Simulation summary

[HSE06 hybrid DFT] In6GaSb7 (C2/m, No. 12): density of states N(E) averaged over approximately E_F ± 0.4 eV = 0.515 states/eV per atom
[HSE06 hybrid DFT] TaGe2 (11-20) surface (P6222, No. 180), 9.1 Å film: WF = 4.14 eV
[TASK] AsP3, Se substituting for As in a sheet, 1 in 12: total spin moment m_s of the cell = 1 μ_B, largest local magnetic moment (spin contribution) = 0.348 μ_B
[HISS] LaYBi (P4/nmm), (100) surface, 9.2 Å film (remark: doubtful: it includes the strain energy of another functional's geometry): E_surf = 0.95 J m⁻²
[DFT (PBEsol)] WNiSi (Pnma, No. 62): E_f = -0.43 eV per atom
[r2SCAN meta-GGA] Hg2Zn2OF6 (Fd-3m, No. 227), neutral Ar interstitial, 44-atom cell: maximum atomic displacement in the host lattice = 0.661 Å
[DFT (PBEsol)] InSnSb (P63mc, No. 186), Mg-for-In substitution, 12.5% Mg: density of states N(E) averaged over approximately E_F ± 0.4 eV = 0.361 states/eV per atom
[rMS-RPBEl] BaPtAl2 (11-20) surface (R3m, No. 160), 4.4 Å film (remark: doubtful: it includes the strain energy of another functional's geometry): E_surf = 0.84 J m⁻²